{"formula": "Mg2Zn2S3Se", "sg": "Pm", "case": "neutral selenium-on-sulfur antisite (site 1 of 3), simulation box of 32 atoms", "xc": "DFT-r2SCAN", "average outward breathing displacement of the defect's nearest neighbours [Å]": 0.090, "max. displacement of host atoms [Å]": 0.100}
{"formula": "Hf3W3C4Si2", "sg": "P3m1", "case": "neutral tungsten-on-hafnium antisite (site 2 of 3), simulation box of 48 atoms", "xc": "DFT-r2SCAN", "average outward breathing displacement of the defect's nearest neighbours [Å]": -0.022}
{"formula": "AuGaSe2", "sg": "P42/m", "case": "neutral gold-on-selenium antisite, simulation box of 32 atoms", "xc": "DFT-r2SCAN", "average outward breathing displacement of the defect's nearest neighbours [Å]": -0.453, "max. displacement of host atoms [Å]": 0.908}
{"formula": "Sn5Ge8Si", "sg": "Cm", "case": "neutral germanium vacancy (site 6 of 8), simulation box of 42 atoms", "xc": "DFT-PBEsol", "average outward breathing displacement of the defect's nearest neighbours [Å]": -0.530, "max. displacement of host atoms [Å]": 0.900}
{"formula": "Pb4SnS5", "sg": "C2/m", "case": "neutral sulfur vacancy (site 3 of 3), simulation box of 30 atoms", "xc": "r²SCAN+rVV10", "average outward breathing displacement of the defect's nearest neighbours [Å]": -0.095, "max. displacement of host atoms [Å]": 0.101}
{"formula": "Rb2CuAuCl6", "sg": "I4/mmm", "case": "neutral gold vacancy, simulation box of 40 atoms", "xc": "DFT-r2SCAN", "average outward breathing displacement of the defect's nearest neighbours [Å]": 0.405, "max. displacement of host atoms [Å]": 0.492}
{"formula": "ZrMnRh2", "sg": "P4/mmm", "case": "neutral zirconium vacancy, simulation box of 32 atoms", "xc": "DFT-r2SCAN", "remark": "not the ground state", "average outward breathing displacement of the defect's nearest neighbours [Å]": -0.022, "max. displacement of host atoms [Å]": 0.096}
{"formula": "thallium(I) iodate (TlIO3)", "sg": "R3m", "case": "neutral iodine vacancy, simulation box of 45 atoms", "xc": "DFT-r2SCAN", "average outward breathing displacement of the defect's nearest neighbours [Å]": 0.916, "max. displacement of host atoms [Å]": 0.982}
{"formula": "Sc4PSe2S", "sg": "P2/m", "case": "neutral selenium-on-phosphorus antisite, simulation box of 32 atoms", "xc": "DFT-r2SCAN", "average outward breathing displacement of the defect's nearest neighbours [Å]": 0.119, "max. displacement of host atoms [Å]": 0.132}
{"formula": "Ag2Ga2STe3", "sg": "C2", "case": "neutral gallium vacancy, simulation box of 32 atoms", "xc": "DFT-r2SCAN", "average outward breathing displacement of the defect's nearest neighbours [Å]": -0.146, "max. displacement of host atoms [Å]": 0.300}
{"formula": "ZrRhPdAl", "sg": "I-4m2", "case": "neutral palladium-on-rhodium antisite, simulation box of 32 atoms", "xc": "DFT-r2SCAN", "average outward breathing displacement of the defect's nearest neighbours [Å]": 0.018, "max. displacement of host atoms [Å]": 0.033}
{"formula": "Pb3SnSSe3", "sg": "Pmm2", "case": "neutral Se vacancy (site 3 of 3), 32-atom cell", "xc": "DFT-r2SCAN", "average outward breathing displacement of the defect's nearest neighbours [Å]": -0.136, "max. displacement of host atoms [Å]": 0.554}
{"formula": "AgIn", "sg": "P6/mmm", "case": "neutral indium-on-silver antisite, simulation box of 36 atoms", "xc": "DFT-r2SCAN", "average outward breathing displacement of the defect's nearest neighbours [Å]": 0.066, "max. displacement of host atoms [Å]": 0.124}
{"formula": "MgPt2Al", "sg": "P4/mmm", "case": "neutral aluminum vacancy, simulation box of 32 atoms", "xc": "DFT-r2SCAN", "average outward breathing displacement of the defect's nearest neighbours [Å]": -0.033, "max. displacement of host atoms [Å]": 0.092}
{"formula": "VSnS4", "sg": "P2/c", "case": "neutral sulfur-on-tin antisite, simulation box of 24 atoms", "xc": "r²SCAN+D3(BJ)", "average outward breathing displacement of the defect's nearest neighbours [Å]": -0.083, "max. displacement of host atoms [Å]": 0.331}
{"formula": "CoTi2Si2", "sg": "P4/mbm", "case": "neutral silicon vacancy, simulation box of 30 atoms", "xc": "DFT-r2SCAN", "average outward breathing displacement of the defect's nearest neighbours [Å]": -0.060, "max. displacement of host atoms [Å]": 0.295}
{"formula": "AlB2As3", "sg": "P3m1", "case": "neutral arsenic-on-aluminum antisite, simulation box of 54 atoms", "xc": "DFT-r2SCAN", "average outward breathing displacement of the defect's nearest neighbours [Å]": 0.135, "max. displacement of host atoms [Å]": 0.277}
{"formula": "Fr2KYBr6", "sg": "Fm-3m", "case": "neutral Y-on-K antisite, 40-atom cell", "xc": "DFT-r2SCAN", "average outward breathing displacement of the defect's nearest neighbours [Å]": -0.152, "max. displacement of host atoms [Å]": 0.152}
{"formula": "Ta4MoSi3C8", "sg": "P3m1", "case": "neutral silicon vacancy (site 2 of 3), simulation box of 48 atoms", "xc": "DFT-r2SCAN", "average outward breathing displacement of the defect's nearest neighbours [Å]": 0.397, "max. displacement of host atoms [Å]": 0.443}
{"formula": "AlB2-type hafnium diboride", "sg": "P6/mmm", "case": "neutral boron vacancy, simulation box of 24 atoms", "xc": "DFT-r2SCAN", "average outward breathing displacement of the defect's nearest neighbours [Å]": 0.039, "max. displacement of host atoms [Å]": 0.039}
{"formula": "Na2H4AlO4Cl", "sg": "P4/nmm", "case": "neutral aluminum-on-sodium antisite, simulation box of 48 atoms", "xc": "DFT-r2SCAN", "remark": "doubtful: the cell's symmetry or starting geometry may have kept it from a lower structure", "average outward breathing displacement of the defect's nearest neighbours [Å]": -0.482, "max. displacement of host atoms [Å]": 0.672}
{"formula": "YScRhNi", "sg": "F-43m", "case": "neutral scandium-on-rhodium antisite, simulation box of 32 atoms", "xc": "DFT-r2SCAN", "average outward breathing displacement of the defect's nearest neighbours [Å]": 0.130, "max. displacement of host atoms [Å]": 0.147}
{"formula": "Cd4SSe2Te", "sg": "R3m", "case": "neutral Cd vacancy (site 5 of 8), 48-atom cell", "xc": "DFT-r2SCAN", "average outward breathing displacement of the defect's nearest neighbours [Å]": -0.166, "max. displacement of host atoms [Å]": 0.254}
{"formula": "Hf2Zr2N3", "sg": "P-1", "case": "neutral Zr vacancy, 28-atom cell", "xc": "DFT-r2SCAN", "average outward breathing displacement of the defect's nearest neighbours [Å]": 0.077, "max. displacement of host atoms [Å]": 0.105}
{"formula": "AgS2", "sg": "P2/c", "case": "neutral S vacancy (site 1 of 2), 24-atom cell", "xc": "DFT-r2SCAN", "average outward breathing displacement of the defect's nearest neighbours [Å]": -0.386, "max. displacement of host atoms [Å]": 1.619}
{"formula": "W2S3Te", "sg": "P3m1", "case": "neutral sulfur-on-tellurium antisite (site 2 of 2), simulation box of 36 atoms", "xc": "r²SCAN+D3(BJ)", "average outward breathing displacement of the defect's nearest neighbours [Å]": -0.063, "max. displacement of host atoms [Å]": 0.064}
{"formula": "Ta2Ru5Co", "sg": "P4/mmm", "case": "neutral Ru vacancy (next to 8 Ru and 4 Ta), 32-atom cell", "xc": "DFT-r2SCAN", "average outward breathing displacement of the defect's nearest neighbours [Å]": -0.025, "max. displacement of host atoms [Å]": 0.042}
{"formula": "MgLaNO", "sg": "Pmc21", "case": "neutral oxygen vacancy, simulation box of 32 atoms", "xc": "DFT-HSE06", "remark": "doubtful: the result may have an error that comes from the set-up or the analysis", "average outward breathing displacement of the defect's nearest neighbours [Å]": 0.011}
{"formula": "tavorite-type VPO4F", "case": "neutral vanadium vacancy, simulation box of 28 atoms", "xc": "DFT-r2SCAN", "average outward breathing displacement of the defect's nearest neighbours [Å]": 0.160, "max. displacement of host atoms [Å]": 0.439}
{"formula": "ScAu4Zn3", "sg": "P4/mmm", "case": "neutral Zn vacancy (site 2 of 3), 32-atom cell", "xc": "DFT-r2SCAN", "average outward breathing displacement of the defect's nearest neighbours [Å]": 0.001, "max. displacement of host atoms [Å]": 0.260}
{"formula": "RuPdZnGa", "sg": "F-43m", "case": "neutral Zn-on-Ga antisite, 32-atom cell", "xc": "DFT-r2SCAN", "average outward breathing displacement of the defect's nearest neighbours [Å]": 0.019, "max. displacement of host atoms [Å]": 0.032}
{"formula": "LiLaGe2", "sg": "Pnma", "case": "neutral lanthanum vacancy, simulation box of 32 atoms", "xc": "DFT-r2SCAN", "average outward breathing displacement of the defect's nearest neighbours [Å]": -0.025, "max. displacement of host atoms [Å]": 0.126}